Computed values

| Crystal | Symmetry | Method | Remark | Largest local moment [Bohr magnetons] | Saturation magnetization [T] | Magnitude of the spin polarization at the Fermi level [%] |
|---|---|---|---|---|---|---|
| Sc4CP2 | Pbam | r2SCAN meta-GGA | the magnetic order is undecided | 0.16 | 0.11 | 3 |